DFT results

With GGA-PBEsol, we obtain for LiVN2 (space group I-42d) an elastic constant C13 of 73.33 GPa, an elastic constant C33 of 153.8 GPa, an elastic constant C44 of 62.71 GPa, a Poisson's ratio (Hill average) of 0.265, a longitudinal speed of sound in a polycrystal of 6.960 km/s and a transverse speed of sound in a polycrystal of 3.935 km/s.
Calculations on AuNiRu4 (space group P4/mmm, #123) with GGA-PBEsol yield an elastic constant C13 of 207.0 GPa, an elastic constant C33 of 351.5 GPa, an elastic constant C44 of 139.1 GPa, a largest spin moment on one atom of 0.293 μB, a Poisson's ratio (Hill average) of 0.294 and a longitudinal speed of sound in a polycrystal of 5.696 km/s.
Calculations on SrSn2Te3 (space group P-3m1) with HSE yield an elastic constant C13 of 30.43 GPa, an elastic constant C33 of 63.61 GPa, an elastic constant C44 of 38.00 GPa, a Poisson's ratio (Hill average) of 0.242, a longitudinal speed of sound in a polycrystal of 3.593 km/s and a transverse speed of sound in a polycrystal of 2.096 km/s.
With HSE, we obtain for NbGe2 (space group I4/mmm) an elastic constant C13 of 84.17 GPa, an elastic constant C33 of 334.5 GPa, an elastic constant C44 of 160.8 GPa, a Poisson's ratio (Hill average) of 0.198, a longitudinal speed of sound in a polycrystal of 6.246 km/s and a transverse speed of sound in a polycrystal of 3.834 km/s.
With GGA-PBEsol, we obtain for Y2Sc3AgSe8 (space group R3m) an elastic constant C13 of 49.76 GPa, an elastic constant C33 of 99.05 GPa, an elastic constant C44 of 10.04 GPa, a Poisson's ratio (Hill average) of 0.401, a longitudinal speed of sound in a polycrystal of 4.035 km/s and a transverse speed of sound in a polycrystal of 1.642 km/s.
With PBEsol+D4, we obtain for B2NP (space group P-4m2) an elastic constant C13 of 131.6 GPa, an elastic constant C33 of 486.5 GPa, an elastic constant C44 of 244.2 GPa, a Poisson's ratio (Hill average) of 0.159, a Vickers hardness (empirical estimate) of 32.53 GPa and a longitudinal speed of sound in a polycrystal of 12.72 km/s.
With r²SCAN, we obtain for AgAl2CuSe4 (space group I-42m, #121) an elastic constant C13 of 55.02 GPa, an elastic constant C33 of 86.10 GPa, an elastic constant C44 of 29.31 GPa, a Poisson's ratio (Hill average) of 0.342, a longitudinal speed of sound in a polycrystal of 4.478 km/s and a transverse speed of sound in a polycrystal of 2.193 km/s.
With GGA-PBEsol, we obtain for BeCdSSe (space group R3m, #160) an elastic constant C13 of 44.28 GPa, an elastic constant C33 of 153.9 GPa, an elastic constant C44 of 24.18 GPa, a Poisson's ratio (Hill average) of 0.320, a longitudinal speed of sound in a polycrystal of 4.557 km/s and a transverse speed of sound in a polycrystal of 2.344 km/s.
With GGA-PBEsol, we obtain for AgAlCu2 (space group I-4m2, #119) an elastic constant C13 of 118.6 GPa, an elastic constant C33 of 175.4 GPa, an elastic constant C44 of 67.00 GPa, a Drude plasma energy (mean over directions) of 8.344 eV, a Drude plasma energy (in the basal plane) of 8.600 eV and a Drude plasma energy (along c) of 7.806 eV.
Calculations on CdNaRbSe2 (space group I-4m2, #119) with GGA-PBEsol yield an elastic constant C13 of 10.86 GPa, an elastic constant C33 of 32.64 GPa, an elastic constant C44 of 4.80 GPa, a Poisson's ratio (Hill average) of 0.302, a longitudinal speed of sound in a polycrystal of 2.793 km/s and a transverse speed of sound in a polycrystal of 1.487 km/s.
With SG4, we obtain for CsInSe2 (space group I-4m2, #119) an elastic constant C13 of 17.85 GPa, an elastic constant C33 of 43.46 GPa, an elastic constant C44 of 17.15 GPa, a Poisson's ratio (Hill average) of 0.264, a longitudinal speed of sound in a polycrystal of 3.060 km/s and a transverse speed of sound in a polycrystal of 1.732 km/s.
Calculations on Ag2PbS2 (space group P-3m1, #164) with r²SCAN yield an elastic constant C13 of 50.55 GPa, an elastic constant C33 of 93.70 GPa, an elastic constant C44 of 25.29 GPa, a Poisson's ratio (Hill average) of 0.351, a longitudinal speed of sound in a polycrystal of 3.591 km/s and a transverse speed of sound in a polycrystal of 1.721 km/s.
With HSE, we obtain for LaPd2In (space group R-3m) an elastic constant C13 of 51.95 GPa, an elastic constant C33 of 96.18 GPa, an elastic constant C44 of 27.45 GPa, a Poisson's ratio (Hill average) of 0.324, a longitudinal speed of sound in a polycrystal of 3.718 km/s and a transverse speed of sound in a polycrystal of 1.896 km/s.
With GGA-PBEsol, we obtain for BaLi4P2 (space group R-3m, #166) an elastic constant C13 of 13.37 GPa, an elastic constant C33 of 97.48 GPa, an elastic constant C44 of 26.20 GPa, a Poisson's ratio (Hill average) of 0.189, a longitudinal speed of sound in a polycrystal of 5.445 km/s and a transverse speed of sound in a polycrystal of 3.373 km/s.
Calculations on VW3 (space group P4/mmm, #123) with GGA-PBEsol yield an elastic constant C13 of 195.7 GPa, an elastic constant C33 of 506.4 GPa, an elastic constant C44 of 126.5 GPa, a Drude plasma energy (mean over directions) of 6.740 eV, a Drude plasma energy (in the basal plane) of 6.672 eV and a Drude plasma energy (along c) of 6.874 eV.
Calculations on Mn2CuGe (space group P4/mmm) with HSEsol (remark: doubtful: it relaxed to a cell whose proportions differ from the given one's by over 8%) yield an elastic constant C13 of 80.39 GPa, an elastic constant C33 of 133.8 GPa, an elastic constant C44 of 71.24 GPa, a largest spin moment on one atom of 4.269 μB, a Poisson's ratio (Hill average) of 0.265 and a longitudinal speed of sound in a polycrystal of 4.767 km/s.
With GGA-PBEsol, we obtain for CdMg4S5 (space group I-4m2, #119) an elastic constant C13 of 51.87 GPa, an elastic constant C33 of 69.20 GPa, an elastic constant C44 of 27.33 GPa, a Poisson's ratio (Hill average) of 0.360, a longitudinal speed of sound in a polycrystal of 5.548 km/s and a transverse speed of sound in a polycrystal of 2.593 km/s.
With GGA-PBEsol, we obtain for CGaMo2 (space group R3m, #160) an elastic constant C13 of 164.8 GPa, an elastic constant C33 of 357.2 GPa, an elastic constant C44 of 145.2 GPa, a Poisson's ratio (Hill average) of 0.262, a longitudinal speed of sound in a polycrystal of 6.537 km/s and a transverse speed of sound in a polycrystal of 3.712 km/s.
Calculations on AgIrS2 (space group R-3m, #166) with GGA-PBEsol yield an elastic constant C13 of 84.90 GPa, an elastic constant C33 of 261.3 GPa, an elastic constant C44 of 11.34 GPa and a Poisson's ratio (Hill average) of 0.383.
With GGA-PBEsol, we obtain for Ge5S2Se2Te (space group R3m, #160) an elastic constant C13 of 30.00 GPa, an elastic constant C33 of 56.71 GPa, an elastic constant C44 of 37.28 GPa, a Poisson's ratio (Hill average) of 0.242, a longitudinal speed of sound in a polycrystal of 4.055 km/s and a transverse speed of sound in a polycrystal of 2.365 km/s.
With BEEF-vdW, we obtain for AuGeP (space group R3m, #160) an elastic constant C13 of 29.38 GPa, an elastic constant C33 of 277.7 GPa, an elastic constant C44 of 14.10 GPa, a Poisson's ratio (Hill average) of 0.285, a longitudinal speed of sound in a polycrystal of 3.819 km/s and a transverse speed of sound in a polycrystal of 2.093 km/s.
Calculations on Al2ScSi (space group I4/mmm, #139) with HSE yield an elastic constant C13 of 31.62 GPa, an elastic constant C33 of 180.6 GPa, an elastic constant C44 of 81.35 GPa, a Poisson's ratio (Hill average) of 0.189, a longitudinal speed of sound in a polycrystal of 7.886 km/s and a transverse speed of sound in a polycrystal of 4.883 km/s.
Calculations on BeGe2N4Zn (space group I-4, #82) with GGA-PBEsol yield an elastic constant C13 of 144.5 GPa, an elastic constant C33 of 300.2 GPa, an elastic constant C44 of 163.4 GPa, a Poisson's ratio (Hill average) of 0.244, a longitudinal speed of sound in a polycrystal of 7.872 km/s and a transverse speed of sound in a polycrystal of 4.580 km/s.
Calculations on Ga3In3N8Y2 (space group P3m1, #156) with GGA-PBEsol yield an elastic constant C13 of 96.20 GPa, an elastic constant C33 of 251.4 GPa, an elastic constant C44 of 22.11 GPa, a Poisson's ratio (Hill average) of 0.365, a longitudinal speed of sound in a polycrystal of 5.669 km/s and a transverse speed of sound in a polycrystal of 2.617 km/s.